Calculated properties

We ran r²SCAN+rVV10 on the etch step (*O)SiF3 + HF(g) → *OH + SiF4(g) (HF breaking the last Si-O back bond; once the site has reacted with 2 HF) on hydroxylated α-cristobalite SiO2(101) with 4.9 single silanols per nm² (1.63 nm² cell) (remark: not checked against measurements) and found that its adsorption energy before reaction (negative if bound) is -0.74 eV, its reaction energy (from the separated reactants to the separated products) is -0.12 eV, its reaction energy (from the separated reactants to the separated products, at the best site found) is -0.20 eV, its reaction energy (from the separated reactants to the adsorbed products, before desorption) is -0.44 eV and its desorption energy of the gaseous product is 0.32 eV.

We ran RPBE//r²SCAN+rVV10 on the reaction GeH3SiH3(g) → GeH2SiH3* + H* (dissociative adsorption) at two neighbouring rebonded atoms at a step's foot (bare Si and bare Si) on otherwise H-terminated Si(001)-(2×1) with rebonded SB steps (4.73 nm² cell) (remark: not checked against measurements) and found that its adsorption energy before reaction (negative if bound) is 0.06 eV and its reaction energy (from the separated reactants to the product) is -2.13 eV.